Task: estimate the r2SCAN meta-GGA result for a nitrogen dopant on a sulfur site in a sheet of germanium(II) sulfide (GeS) (6.25% N-doped) (remark: doubtful: a missing or small moment may come from starting with too little spin, or none).
Answer: work function φ 6.10 eV